Simulation summary

## gas-phase dissociative electron attachment e⁻ + BMe2(NMe2) → BMe(NMe2) + CH3⁻
B2GP-PLYP-D3(BJ)//ωB97X-D3(BJ) results
remark: not checked against measurements
E_th (thermochemical, 0 K): 4.28 eV

## dissociative ionization of gas-phase CH2FI by electron impact to give CH2F⁺ + I + 2e⁻
ωB97M-V//ωB97X-D3(BJ) results
E_th (thermochemical, 0 K): 11.15 eV

## gas-phase dissociative electron attachment e⁻ + AsCl2(NHMe) → AsCl(NHMe)⁻ + Cl
PBE0-D3(BJ)//ωB97X-D3(BJ) results
remark: not checked against measurements
E_th (thermochemical, 0 K): 2.03 eV

## the gas-phase dissociative ionization e⁻ + BCl2(AsH3) → BCl(AsH3) + Cl⁺ + 2 e⁻
PBE0-D3(BJ)//ωB97X-D3(BJ) results
remark: not checked against measurements; a ligand is only loosely held, with no true bond
E_th (thermochemical, 0 K): 17.21 eV

## the gas-phase dissociative electron attachment e⁻ + CFBr2 → CBr2⁻ + F
ωB97M-V//ωB97X-D3(BJ) results
remark: not checked against measurements
E_th (thermochemical, 0 K): 2.36 eV

## gas-phase dissociative ionization e⁻ + AsH2(SMe) → AsH2 + SMe⁺ + 2 e⁻
ωB97M-V//ωB97X-D3(BJ) results
remark: not checked against measurements
E_th (thermochemical, 0 K): 11.62 eV

## gas-phase dissociative electron attachment e⁻ + ZnMe2(SMe2) → ZnMe(SMe2) + CH3⁻
B2GP-PLYP-D3(BJ)//ωB97X-D3(BJ) results
remark: not checked against measurements
E_th (thermochemical, 0 K): 3.15 eV

## the gas-phase dissociative electron attachment e⁻ + 1-C4H8 → CH2CHCH2CH2⁻ + H, parent molecule: 1-butene
ωB97M-V//ωB97X-D3(BJ) results
remark: not checked against measurements
E_th (thermochemical, 0 K): 4.17 eV